Calculated properties

LiNpO4 in R-3m | r²SCAN | electronic permittivity: 8.36 | lowest optical vibration: -159 cm⁻¹ | highest vibration at Γ, with the longitudinal shift: 860 cm⁻¹
Li4ScSeBr5 in C2/m | r²SCAN | electronic permittivity: 3.99 | lowest optical vibration: 61 cm⁻¹ | highest vibration at Γ, with the longitudinal shift: 339 cm⁻¹ | largest principal refractive index: 2.14 | largest principal Born charge of Sc: 5.71 e
ScTiTaO₆ in P2₁/c | r²SCAN | electronic permittivity: 5.15 | lowest optical vibration at Γ: 73 cm⁻¹ | highest vibration at Γ, with the longitudinal shift: 855 cm⁻¹ | mean frequency of the polar vibrations: 244 cm⁻¹
Ca(SCN)₂ (calcium thiocyanate) in C2/c | r²SCAN | electronic permittivity: 3.51 | lowest optical vibration at Γ: 80 cm⁻¹ | highest vibration at Γ, with the longitudinal shift: 2127 cm⁻¹
NaLuTi2O6 in R3 | HSE06 | electronic permittivity: 4.13 | lowest optical vibration at Γ: 151 cm⁻¹ | highest vibration at Γ, with the longitudinal shift: 809 cm⁻¹
Cs₂LiBiF₆ in Fm-3m | HSE06 | electronic permittivity: 2.44 | lowest optical vibration: -137 cm⁻¹ | top vibration frequency: 432 cm⁻¹
RbScOF₂ in P4/mmm | r²SCAN | electronic permittivity: 2.99 | lowest optical vibration: 131 cm⁻¹ | highest vibration at Γ, with the longitudinal shift: 760 cm⁻¹ | largest principal refractive index: 1.93 | largest principal Born charge of Sc: 6.05 e
MgGeTe₂ in R-3m | r²SCAN | electronic permittivity: 16.30
Ruddlesden–Popper K₂SrTa₂O₇ | r²SCAN | electronic permittivity: 3.84 | lowest optical vibration at Γ: 67 cm⁻¹ | highest vibration at Γ, with the longitudinal shift: 821 cm⁻¹ | lowest polar vibration: 100 cm⁻¹ | static birefringence: 4.27
Cs3Bi2Br9 in P-3m1 | r²SCAN | electronic permittivity: 3.89
K₂PtAs₂ in Cmcm | r²SCAN | electronic permittivity: 8.15 | lowest optical vibration at Γ: 24 cm⁻¹ | highest vibration at Γ, with the longitudinal shift: 289 cm⁻¹
Cs₂BrClF₂ in Cmmm | r²SCAN | electronic permittivity: 2.69 | lowest optical vibration at Γ: 33 cm⁻¹ | highest vibration at Γ, with the longitudinal shift: 399 cm⁻¹ | lowest polar vibration: 70 cm⁻¹ | static birefringence: 1.98
KLaS₂ (potassium lanthanum sulfide) in R-3m | r²SCAN | electronic permittivity: 4.35 | lowest optical vibration at Γ: 95 cm⁻¹ | highest vibration at Γ, with the longitudinal shift: 290 cm⁻¹ | lowest polar vibration: 150 cm⁻¹ | static birefringence: 1.04
SrY₂O₄ (strontium yttrium oxide) in Pnma | r²SCAN | electronic permittivity: 3.86 | lowest optical vibration at Γ: 71 cm⁻¹ | highest vibration at Γ, with the longitudinal shift: 628 cm⁻¹ | mean frequency of the polar vibrations: 157 cm⁻¹
Cs₃CaF₅ in Immm | r²SCAN | electronic permittivity: 2.23 | lowest optical vibration: 30 cm⁻¹ | top vibration frequency: 457 cm⁻¹
BiCd₂O₂(AsO₄) in Cmc2₁ | r²SCAN | electronic permittivity: 4.15 | lowest optical vibration at Γ: 42 cm⁻¹ | highest vibration at Γ, with the longitudinal shift: 830 cm⁻¹ | mean frequency of the polar vibrations: 117 cm⁻¹
RbLu2F7 in I-4m2 | r²SCAN | electronic permittivity: 2.06 | lowest optical vibration at Γ: -30 cm⁻¹ | highest vibration at Γ, with the longitudinal shift: 562 cm⁻¹
LiNdTi₂O₆ in Pmc2₁ | r²SCAN | electronic permittivity: 5.16 | lowest optical vibration at Γ: 124 cm⁻¹ | highest vibration at Γ, with the longitudinal shift: 872 cm⁻¹ | mean frequency of the polar vibrations: 216 cm⁻¹
Rb₂CaSn₃O₈ in R-3m | r²SCAN | electronic permittivity: 3.04 | lowest optical vibration at Γ: 51 cm⁻¹ | highest vibration at Γ, with the longitudinal shift: 586 cm⁻¹
LiBF₄ (lithium tetrafluoroborate) in Cmcm | r²SCAN | electronic permittivity: 1.82 | lowest optical vibration: 62 cm⁻¹ | highest vibration at Γ, with the longitudinal shift: 1234 cm⁻¹ | frequency of Li in step with its own copies: 336 cm⁻¹
CdHfF₆ in R-3 | r²SCAN | electronic permittivity: 2.10 | lowest optical vibration at Γ: 57 cm⁻¹ | highest vibration at Γ, with the longitudinal shift: 651 cm⁻¹
Rb₆W₂MoO₁₂ in C2/m | r²SCAN | electronic permittivity: 2.56 | lowest optical vibration at Γ: 39 cm⁻¹ | highest vibration at Γ, with the longitudinal shift: 937 cm⁻¹
K₃MoO₃F₃ in R3 | r²SCAN | electronic permittivity: 2.39 | lowest optical vibration at Γ: 77 cm⁻¹ | highest vibration at Γ, with the longitudinal shift: 924 cm⁻¹ | mean frequency of the polar vibrations: 126 cm⁻¹
PtP2H2 in Pbca | r²SCAN | electronic permittivity: 9.56